First-principles data

Crystal & Case & Functional & Remark & Ground-state Si partial charge from intrinsic atomic orbitals [e] \\
\hline
Si$_{3}$N$_{4}$ on (001)-oriented Si & Si atom (bonded to 1 N at 1.77 Å and 3 Si at 2.36 to 2.56 Å; 2.6 Å from the defect's centre; 1.4 Å into the Si from the interface) at a Si vacancy (charge 0; 3.8 Å into the Si from the interface) in a stack & HSE06 hybrid DFT & one small model of the interface; atoms move off their sites & 0.34 \\
SiO$_{2}$ on (111)-oriented Si & Si atom (bonded to 4 Si at 2.33 to 2.37 Å; 3.3 Å from the defect's centre; 7.0 Å into the Si from the interface) at interstitial H (charge +1; 9.0 Å into the Si from the interface) in a stack & HSE06 hybrid DFT & one small model of the interface & -0.01 \\
fully strained Si$_{0.5}$Ge$_{0.5}$ epilayer on (001)-oriented silicon & Si atom (bonded to 2 Si at 2.34 to 2.42 Å and 1 Ge at 2.42 Å; 2.0 Å from the defect's centre; 6.4 Å into the Si0.5Ge0.5 from the interface) at a Si vacancy (charge -2; 7.7 Å into the Si0.5Ge0.5 from the interface) in a stack & HSE06 hybrid DFT & one small model of the interface; not converged with the cell's size & -0.08 \\
Si$_{2}$N$_{2}$O on (001)-oriented Si & Si atom (bonded to 1 F at 1.61 Å and 3 Si at 2.36 to 2.44 Å; bonded to the added F; 1.1 Å into the Si from the interface) at a Si dangling bond (backed by three Si) with added F (charge 0; 0.3 Å into the Si from the interface) in a stack & HSE06 hybrid DFT & one small model of the interface & 0.60 \\
HfO$_{2}$/SiO$_{2}$ gate stack on Si$_{0.75}$Ge$_{0.25}$(001) biaxially strained to Si & Si atom (bonded to 1 H at 1.48 Å, 2 Si at 2.35 Å and 1 Ge at 2.39 Å; bonded to the added H; 1.5 Å into the Si0.75Ge0.25 from the Si0.75Ge0.25/SiO2 interface at the channel's upper face) at a Si vacancy with added 2 H (charge 0; 2.5 Å into the Si0.75Ge0.25 from the Si0.75Ge0.25/SiO2 interface at the channel's upper face) in a stack & HSE06 hybrid DFT & one small model of the interface; the alloy is an ordered stand-in & -0.07 \\
Si$_{4}$O$_{5}$N$_{2}$ on (001)-oriented Si & Si atom (bonded to 4 Si at 2.33 to 2.47 Å; 4.1 Å from the defect's centre; 5.2 Å into the Si from the interface) at interstitial H (charge -1; 7.4 Å into the Si from the interface) in a stack & HSE06 hybrid DFT & one small model of the interface & -0.11 \\
SiO2 on Si0.75Ge0.25(001) strained to Si & Si atom (bonded to 3 Si at 2.34 to 2.35 Å and 1 Ge at 2.41 Å; 2.4 Å from the defect's centre; 7.5 Å into the Si0.75Ge0.25 from the interface) at interstitial H (charge -1; 8.7 Å into the Si0.75Ge0.25 from the interface) in a stack & HSE06 hybrid DFT & one small model of the interface; the alloy is an ordered stand-in & 0.04 \\
Al2O3 on cation-terminated In0.5Ga0.5As(001) & added Si atom (bonded to 1 O at 1.57 Å and 2 As at 2.29 to 2.41 Å; 0.9 Å into the In0.5Ga0.5As from the interface) at a Ga dangling bond (backed by two As and one O) with Si in place of the Ga (charge +2; 0.9 Å into the In0.5Ga0.5As from the interface) in a stack & HSE06 hybrid DFT & one small model of the interface; the alloy is an ordered stand-in; includes a wider rearrangement of the stack; the defect has rebonded away from its first site & 0.97 \\
HfO$_{2}$ on (001)-oriented Si & Si atom (bonded to 1 O at 1.70 Å and 2 Si at 2.41 to 2.43 Å; 3.9 Å from the defect's centre; 0.3 Å into the Si from the interface) at an O vacancy with added H (charge +1; 1.7 Å into the amorphous HfO2 from the interface) in a stack & HSE06 hybrid DFT & one small model of the interface; atoms move off their sites; the passivant doesn't stay bonded at the defect & 0.46 \\
4H-SiC with SiO$_{2}$ films on its polar faces (model 4) & Si atom (bonded to 4 O at 1.61 to 1.64 Å; 4.2 Å from the defect's centre; 2.5 Å into the amorphous SiO2 from the interface at the Si face (0001) of 4H-SiC) at a regular C-C bond with added F (charge +1; 0.2 Å into the 4H-SiC from the interface at the Si face (0001) of 4H-SiC) in a stack & HSE06 hybrid DFT & one small model of the interface; the passivant doesn't stay bonded at the defect; a bond of the stack has broken; the named bond stays whole, and another breaks & 1.84 \\
Hf0.5Zr0.5O2/SiO2 on Si(001) & Si atom (bonded to 3 O at 1.62 to 1.66 Å and 1 Si at 2.49 Å; 1.5 Å from the defect's centre; 0.5 Å into the amorphous SiO2 from the SiO2/Hf0.5Zr0.5O2 interface nearest the channel's lower face) at an O vacancy (charge 0; 1.7 Å into the amorphous SiO2 from the SiO2/Hf0.5Zr0.5O2 interface nearest the channel's lower face) in a stack & HSE06 hybrid DFT & one small model of the interface & 1.31 \\